DFT results

crystal; space group; case; method; remark; surface energy [J/m²]; experiment
orthorhombic FeCo2Pt(110) slab; Pmmm, #47; 4.2-Å-thick slab; EAM (force field); -; 2.28; -
rhombohedral In2NSb(11-20) slab; R3m, #160; 3.9-Å-thick slab; GGA-PBEsol; -; 0.24; -
orthorhombic ZrSnS4(110) slab; Imma, #74; 7.6-Å-thick slab; SevenNet-l3i5 (machine-learned potential); -; 0.35; -
cubic NiZnSb(110) slab; F-43m, #216; 8.3-Å-thick slab; GGA-PBE; doubtful: it includes the strain energy of another functional's geometry; 1.03; -
orthorhombic Ti2N2O(010) slab; Cmc2_1, #36; 9.0-Å-thick slab; DFT-LDA; doubtful: it includes the strain energy of another functional's geometry; 1.57; -
orthorhombic ordered Hf0.5ZrTi0.5N(010) slab; Amm2, #38; 11.4-Å-thick slab; PET-OMAD-S (machine-learned potential); -; 2.12; -
tetragonal BeZnO2(110) slab; I-42d, #122; 6.1-Å-thick slab; SevenNet-0 (machine-learned potential); -; 1.02; -
tetragonal MoGeSi(110) slab; I4mm, #107; 4.6-Å-thick slab; DFT-LDA; doubtful: it includes the strain energy of another functional's geometry; 2.26; -
rhombohedral Gd2O3(0001) slab; R-3c, #167; 10.1-Å-thick slab; GGA-PBEsol; -; 1.37; -
monoclinic Ga2Al2SiO8(001) slab; C2/m, #12; 15.0-Å-thick slab; GGA-PBE; -; 1.49; -
cubic Mg3P2(111) slab; Pn-3m, #224; 6.9-Å-thick slab; r²SCAN; -; 0.49; -
tetragonal LaMn2Si2(101) slab; I4/mmm, #139; 3.7-Å-thick slab; DFT-LDA; doubtful: it includes the strain energy of another functional's geometry; 2.09; -
tetragonal ordered InP0.5As0.5(110) slab; I-42d, #122; 17.2-Å-thick slab; GGA-PBE; -; 0.52; -
CuPt-ordered In0.5Al0.5P(11-20) slab; -; 10.0-Å-thick slab; PET-MAD-S 1.6 (machine-learned potential); -; 0.81; -
rhombohedral ordered Sc0.5Al0.5N(11-20) slab; R3m, #160; 6.6-Å-thick slab; GGA-PBE; -; 1.41; -
tetragonal BaFe2As2(101) slab; -; 3.8-Å-thick slab; r²SCAN; doubtful: it includes the strain energy of another functional's geometry; 1.20; -
α-Co(0001) slab; -; 12.1-Å-thick slab; LDA (VWN); doubtful: it includes the strain energy of another functional's geometry; 2.73; Co (β (HCP), P63/mmc): mean surface energy 2.1 J/m²
tetragonal Nb3B2(100) slab; P4/mbm, #127; 12.4-Å-thick slab; r2SCAN+rVV10; doubtful: it includes the strain energy of another functional's geometry; 3.52; -
ThB6; Pm-3m; (311) surface, 3.7 Å film; GGA-PBEsol; -; 2.44; -
tetragonal NbBi(110) slab; I4_1md, #109; 5.5-Å-thick slab; GGA-PBE; -; 0.28; -
hexagonal Ru3Ga(0001) slab; P6_3/mmc, #194; 4.4-Å-thick slab; DFT-LDA; doubtful: it includes the strain energy of another functional's geometry; 2.14; -
trigonal ordered In0.5Al0.5N(11-20) slab; P3m1, #156; 6.6-Å-thick slab; GGA-PBEsol; -; 1.52; -
orthorhombic In3PAsSb(010) slab; Imm2, #44; 6.6-Å-thick slab; GGA-PBE; -; 0.45; -
rhombohedral Be3HgS2Se2(11-20) slab; R3m, #160; 3.6-Å-thick slab; PET-OMAD-S (machine-learned potential); -; 0.23; -
trigonal TaWN2(11-20) slab; P3m1, #156; 7.5-Å-thick slab; MACE-MPA-0 (machine-learned potential); -; 1.04; -
HfTiO4; Pc; (010) surface, 5.3 Å film; PET-OMat-S (machine-learned potential); -; 0.52; -
orthorhombic Ta2O5(010) slab; Cmmm, #65; 6.5-Å-thick slab; PET-OMat-S (machine-learned potential); -; 0.65; -
cubic CuNi3(111) slab; Pm-3m, #221; 6.0-Å-thick slab; PET-OMat-S (machine-learned potential); -; 1.91; -
tetragonal BaNiS2(100) slab; P4/nmm, #129; 4.4-Å-thick slab; GGA-PBE; -; 0.56; -
orthorhombic CoNi2Si6(100) slab; Immm, #71; 5.7-Å-thick slab; PW91; doubtful: it includes the strain energy of another functional's geometry; 1.50; -
trigonal ordered In0.5Ga0.5P0.5Sb0.5(11-20) slab; P3m1, #156; 6.3-Å-thick slab; PET-OMAD-S (machine-learned potential); -; 0.36; -
Ta2NbC3; P-3m1; (10-10) surface, 5.5 Å film; PET-OMat-S (machine-learned potential); -; 3.06; -